First-principles data

Formula, Space group, Case, Theory, Remark, Result
Ta₂WTiSi₄, No. 25, -, DFT (PBEsol), -, DOS near EF (about ±0.4 eV) 0.473 states/eV per atom
ordered Hf₀.₇₅Ti₀.₂₅N, No. 166, "C-on-N substitution (C_{N}) (next to 6 Hf), dopant: C, 25%", optB88-vdW, -, DOS near EF (about ±0.4 eV) 0.312 states/eV per atom
Ga₂NAs, No. 8, -, DFT (r2SCAN), -, DOS near EF (about ±0.4 eV) 0.036 states/eV per atom
Ti₄AlSi₄Ge₃, No. 5, -, SCAN, -, DOS near EF (about ±0.4 eV) 0.419 states/eV per atom
D019 ZrNi3, P63/mmc, "neutral Zr-on-Ni antisite, 24-atom cell", r2SCAN+rVV10, -, DOS near EF (about ±0.4 eV) 0.504 states/eV per atom
TaWS₃Se, No. 156, -, DFT (r2SCAN), doubtful, DOS near EF (about ±0.4 eV) 0.325 states/eV per atom
TiNbCN, No. 156, "B-on-C substitution (B_{C}), dopant: B, 25%", DFT (PBEsol), -, DOS near EF (about ±0.4 eV) 0.713 states/eV per atom
TaWTe₄, No. 187, "I-on-Te substitution (I_{Te}) (next to 3 W), dopant: I, 25%", MS2, -, DOS near EF (about ±0.4 eV) 0.819 states/eV per atom
niobium diselenide, -, "Bi-on-Nb substitution (Bi_{Nb}) in a sheet, dopant: Bi, 25%", LDA (VWN), doubtful, DOS near EF (about ±0.4 eV) 0.544 states/eV per atom
1T-titanium disulfide, No. 164, -, PBE+D3(BJ), -, DOS near EF (about ±0.4 eV) 0.214 states/eV per atom
ordered Ge₀.₅Si₂Sn₀.₅C₂, No. 8, "Al-on-Si substitution (Al_{Si}) (site 1 of 4), 1 out of 12", DFT (PBE), -, DOS near EF (about ±0.4 eV) 0.059 states/eV per atom
TaSiC2, P63mc, "N substituting for C (next to 1 Si and 3 Ta), 1 in 16", DFT (PBE), -, DOS near EF (about ±0.4 eV) 0.340 states/eV per atom
TaWMoN3, R3, -, DFT (PBE), -, DOS near EF (about ±0.4 eV) 0.487 states/eV per atom
ScTaMo₄, No. 216, "W-on-Mo substitution (W_{Mo}), dopant: W, 25%", WC, -, DOS near EF (about ±0.4 eV) 0.536 states/eV per atom
Nb₄CN₃, No. 8, -, RPBE, -, DOS near EF (about ±0.4 eV) 0.354 states/eV per atom
scandium monotelluride, No. 194, "Zr-on-Sc substitution (Zr_{Sc}), dopant: Zr, 25%", DFT (LDA), -, DOS near EF (about ±0.4 eV) 0.646 states/eV per atom
Hf5VC2N4, Cm, "Zr substituting for Hf (site 3 of 5), 1 in 15", DFT (PBEsol), -, DOS near EF (about ±0.4 eV) 0.299 states/eV per atom; near-EF spin polarization 2.61 %
ordered Zr₀.₅Ti₀.₅N, No. 166, "W-on-Zr substitution (W_{Zr}), dopant: W, 12.5%", DFT (PBEsol), -, DOS near EF (about ±0.4 eV) 0.370 states/eV per atom
ZrNbN₂, No. 156, "neutral Nb-on-Zr antisite (Nb_{Zr}), 36-atom simulation cell", DFT (PBEsol), -, DOS near EF (about ±0.4 eV) 0.361 states/eV per atom
Sn4Si4C5Ge3, Pm, -, LAK, -, DOS near EF (about ±0.4 eV) 0.101 states/eV per atom
orthorhombic platinum silicide, No. 62, -, DFT (LDA), -, DOS near EF (about ±0.4 eV) 0.240 states/eV per atom
HfTaC₂, No. 123, "neutral Hf vacancy defect (Vac_{Hf}), 32-atom simulation cell", DFT (PBEsol), -, DOS near EF (about ±0.4 eV) 0.250 states/eV per atom
Ga, Cmce, "Si substituting for Ga, 1 in 32", DFT (PBEsol), -, DOS near EF (about ±0.4 eV) 0.228 states/eV per atom
RuNiSnSi, No. 31, -, DFT (PBE), -, DOS near EF (about ±0.4 eV) 0.460 states/eV per atom; isotropic shear modulus μ (Hill approximation) 59.74 GPa; Young's modulus (Voigt–Reuss–Hill average) 156.9 GPa; max. Γ phonon freq. (computed cell) 397.2 cm-1
fcc La, Fm-3m, -, DFT (r2SCAN), -, DOS near EF (about ±0.4 eV) 1.605 states/eV per atom
TaNbAsP, Pmm2, "Ti substituting for Nb (next to 6 P), 12.5% Ti", DFT (PBEsol), -, DOS near EF (about ±0.4 eV) 0.268 states/eV per atom
Si4CGe3, Amm2, "Sb substituting for Ge (site 2 of 2), 1 in 12", AM05, -, DOS near EF (about ±0.4 eV) 0.140 states/eV per atom
tungsten mononitride, No. 156, at a (0001) biaxial strain of +1.2%, AM05, -, DOS near EF (about ±0.4 eV) 0.527 states/eV per atom
L12 CuPt3, Pm-3m, -, DFT (PBE), -, DOS near EF (about ±0.4 eV) 0.874 states/eV per atom; ħω_p (directional average) 6.279 eV; (ρλ)_avg over directions 7.112 10⁻¹⁶ Ω m²; ΔE_mix vs. Fm3̄m Pt and Fm3̄m Cu -115.6 meV atom⁻¹
Ni₂AuSn, No. 123, -, DFT (PBE), -, DOS near EF (about ±0.4 eV) 0.600 states/eV per atom
BeNi, No. 166, -, DFT (PBE), -, DOS near EF (about ±0.4 eV) 0.393 states/eV per atom; ħω_p (directional average) 6.427 eV; basal-plane Drude plasma energy ħω_p 6.375 eV; Drude plasma energy ħω_p along the c axis 6.529 eV; (ρλ)_avg over directions 6.827 10⁻¹⁶ Ω m²; ρλ figure of merit for basal-plane transport 6.887 10⁻¹⁶ Ω m²
Si₅C, No. 12, -, DFT (PBE), -, DOS near EF (about ±0.4 eV) 0.107 states/eV per atom